When a-Si$_{0.68}$Zn$_{0.32}$O$_{1.68}$ is calculated with r²SCAN+rVV10 (remark: a learned potential made the glass; this method failed its lab check; its conductivities tend to be low), the k$_{AF}$ (T = 100 K) is 0.382 W/mK, the k$_{AF}$ (T = 150 K) is 0.509 W/mK, the k$_{AF}$ (T = 200 K) is 0.597 W/mK, the k$_{AF}$ (T = 250 K) is 0.660 W/mK, the k$_{AF}$ (T = 400 K) is 0.775 W/mK and the k$_{AF}$ (T = 500 K) is 0.817 W/mK.
When a-Nb$_{0.37}$Al$_{0.35}$La$_{0.28}$O$_{1.87}$ is calculated with r²SCAN+rVV10 (remark: a learned potential made the glass; this method failed its lab check; its conductivities tend to be low), the k$_{AF}$ (T = 600 K) is 0.942 W/mK.
When a-Al$_{0.57}$Si$_{0.36}$P$_{0.07}$O$_{1.75}$ is calculated with r²SCAN+rVV10 (remark: a learned potential made the glass; this method failed its lab check; its conductivities tend to be low), the k$_{AF}$ (T = 100 K) is 0.456 W/mK, the k$_{AF}$ (T = 150 K) is 0.658 W/mK, the k$_{AF}$ (T = 200 K) is 0.806 W/mK, the k$_{AF}$ (T = 250 K) is 0.914 W/mK, the k$_{AF}$ (T = 400 K) is 1.10 W/mK and the k$_{AF}$ (T = 500 K) is 1.17 W/mK.
We ran r²SCAN+rVV10 on a-Al$_{0.57}$Si$_{0.23}$Mg$_{0.2}$O$_{1.52}$ (remark: a learned potential made the glass; this method failed its lab check; its conductivities tend to be low) and found that its k$_{AF}$ (T = 600 K) is 1.54 W/mK.